Simulation summary

BiNS2Cl6 (space group Immm) | HSE06+D3 | mean electron mass 0.57 m_e
tetragonal BiMnLi (space group P4/nmm, #129) | DFT (PBEsol) (remark: doubtful: the gap is so narrow that the bands may be inverted) | hole mass (harmonic mean over directions) 0.365 m_e
triclinic C4H8N10O8 (space group P-1, #2), -0.8% (010) biaxial strain | rVV10 (remark: doubtful) | mean electron mass 4.48 m_e
cubic AuBiF6 (space group Fm-3m, #225) | SevenNet-l3i5 (machine-learned potential) | lowest optical phonon at the zone centre (negative if imaginary) -39.43 cm⁻¹
tetragonal VTiO4 (space group I4_1md, #109), uniaxial strain ε = +2% along [100] | AM05 | density of states within about 0.4 eV of the Fermi level 0.337 states/eV per atom | spin polarisation near the Fermi level 80.48 % | largest spin moment on one atom 1.024 μB
trigonal Ti3AsO2 (space group P-3m1, #164) | HSE06 hybrid DFT | bulk modulus 195 GPa
tetragonal AlCo4Pt4 (space group I4/mmm, #139) | DFT (PBEsol) (remark: without LO-TO splitting) | top optical phonon 344 cm-1
monoclinic Ga4PbBaO8 (space group Pm, #6) | SevenNet-l3i5 (machine-learned potential) | volume 16 Å³/atom
rhombohedral USrMg2O6 (space group R-3, #148) | HSE06 hybrid DFT | computed smallest direct gap 4.165 eV
monoclinic Zr6SiGe5 (space group C2, #5) | r2SCAN meta-GGA | lattice constant a 8.581 Å | lattice constant b 10.11 Å | lattice constant c 5.420 Å | density 7.002 g/cm³ | mean distance to the nearest neighbour 2.658 Å | β of the conventional cell 108.8 °
monoclinic C22H8NiO6S12 (space group P2_1/c, #14), at a pressure of 3 GPa | r²SCAN+D3(BJ) | longest distance from C to its first shell of neighbours 1.455 Å | change in volume -12.50 %
CaFeSb2 (space group P4/nmm), at 1 GPa | DFT (PBEsol) | net moment 0.0 μB/atom
rhombohedral Pd3Te8 (space group R-3, #148), at a pressure of 8 GPa | MS0 | computed band gap 0.0 eV
monoclinic ordered BeCl1.5I0.5 (space group Cm, #8) | MACE-MPA-0+D3(BJ) (machine-learned potential) | bulk modulus 9 GPa
monoclinic InScO3 (space group P2/m, #10) | HSE06 hybrid DFT (remark: doubtful) | hole mass (harmonic mean over directions) 2.600 m_e
monoclinic SiMnSe4 (space group C2/m, #12), -0.5% (100) biaxial strain | HSE12s | net moment 0.5 μB/atom
monoclinic Ni4PdCo (space group C2/m, #12), +3% [100] uniaxial strain, lateral dimensions fixed | DFT (PBEsol) | density of states within about 0.2 eV of the Fermi level 1.404 states/eV per atom | spin polarisation near the Fermi level -76.98 % | largest spin moment on one atom 1.863 μB | energy relative to the unstrained cell 9.262 meV/atom | uniaxial stress, positive in tension 8.555 GPa
orthorhombic InAl3Ru2Ag (space group Amm2, #38), +1.2% (001) biaxial strain | PET-OMat-S (machine-learned potential) | energy relative to the unstrained cell 2.366 meV/atom | mean in-plane stress, positive in tension 1.976 GPa
monoclinic PdHfZr2Si4 (space group Pm, #6), uniaxial strain ε = +3.6% along [100] | r2SCAN meta-GGA | volume 17 Å³/atom
Y4Cu2ZnGa (space group R-3m) | HSE06 hybrid DFT | volume 22 Å³/atom
CoPd3Au2Sn8 (space group Pm) | DFT-LDA (remark: doubtful: it includes the strain energy of another functional's geometry) | energy of formation -0.4 eV/atom
tetragonal Sn2Cu4Sr (space group I4/mcm, #140) | r2SCAN meta-GGA | energy of formation -0.2 eV/atom
tetragonal ZnCdBe2Se4 (space group I-42m, #121) | vdW-DF2 | mean electron mass 0.13 m_e
Ga2B3NAs4 (space group R3m), on the lattice of Ga2B3NP4 | BLYP | density of states within about 0.2 eV of the Fermi level 0.095 states/eV per atom